r2SCAN+D3(BJ) run on rhombohedral hafnium ditelluride [#166] finished: atomic volume = 31 Å3/atom